{"formula": "In2MgO6Sn", "sg": "R3, no. 146", "case": "carriers: holes", "xc": "full matrix elements in PBEsol, on HSE06's bands", "μh from full matrix elements [cm²/(V s)]": 6.2}
{"formula": "BeMgSe2", "sg": "I-42d, no. 122", "xc": "full matrix elements in PBEsol, on HSE06's bands", "μh from full matrix elements [cm²/(V s)]": 55}
{"formula": "rocksalt PoSr", "xc": "full matrix elements in PBEsol, on HSE06's bands", "μh from full matrix elements [cm²/(V s)]": 92}
{"formula": "ottemannite S3Sn2", "xc": "full matrix elements in PBEsol, on HSE06's bands", "μh from full matrix elements [cm²/(V s)]": 23}
{"formula": "Cu2Al2Te3S", "sg": "C2", "xc": "full matrix elements in PBEsol, on HSE06's bands", "μh from full matrix elements [cm²/(V s)]": 280}
{"formula": "CaSnO3", "sg": "R-3", "xc": "full matrix elements in PBEsol, on HSE06's bands", "μh from full matrix elements [cm²/(V s)]": 2}